Simulation summary

According to r2SCAN meta-GGA, As1 Au1 C2 Ta4 [P-6m2] has a formation energy from the elements of -0.58 eV atom⁻¹.
At the RPA@r2SCAN level, Ca1 Cd1 O2 [P4/nmm] shows a formation energy from the elements of -2.26 eV atom⁻¹.
According to PET-OMat-S (machine-learned potential), C1 Hf1 Ti2 [P63/mmc] has a formation energy from the elements of -0.46 eV atom⁻¹.
At the SOGGA level, Cd2 Se3 Te2 Zn3 [R3m] shows a formation energy from the elements of -0.43 eV atom⁻¹.
At the HSE06 hybrid DFT level, Cs4 Cu1 K1 O2 S1 [P4/mmm] shows a formation energy from the elements of -1.03 eV atom⁻¹.
At the DFT (PBEsol) level, Ba3 C4 Co1 [C2/m] shows a formation energy from the elements of 0.00 eV atom⁻¹.
According to HSE06 hybrid DFT, ZrWSe2Te2 [P-3m1] (remark: doubtful: it includes the strain energy of another functional's geometry) has a formation energy from the elements of -0.52 eV atom⁻¹.
According to r2SCAN meta-GGA, Au3 Ta2 [I4/mmm] has a formation energy from the elements of -0.07 eV atom⁻¹.
At the HSE06 hybrid DFT level, Ca1 Ge1 In2 [Fm-3m] shows a formation energy from the elements of -0.09 eV atom⁻¹.
According to r2SCAN meta-GGA, Ba1 Cu2 Ru3 [P6/mmm] has a formation energy from the elements of 0.39 eV atom⁻¹.
At the DFT (PBEsol) level, BaSi7P10 [P1] shows a formation energy from the elements of -0.31 eV atom⁻¹.
According to r2SCAN meta-GGA, Pb2Sn2HgS5 [Cm] (Cm order with 50% unlike pairs) has a formation energy from the elements of -0.47 eV atom⁻¹.
At the LAK level, Al3 Cu4 Sn3 [P3m1] (remark: doubtful: it includes the strain energy of another functional's geometry) shows a formation energy from the elements of 0.08 eV atom⁻¹.
According to r2SCAN meta-GGA, C2 Mo1 N3 Ti4 [R3m] (remark: doubtful: it includes the strain energy of another functional's geometry) has a formation energy from the elements of -1.28 eV atom⁻¹.
At the HSE06 hybrid DFT level, Hg2 S2 Se3 Zn3 [Imm2] shows a formation energy from the elements of -0.65 eV atom⁻¹.
According to vdW-DF-cx, Bi1 Hf2 Sb1 Ti2 [I4mm] (remark: doubtful: it includes the strain energy of another functional's geometry) has a formation energy from the elements of -0.36 eV atom⁻¹.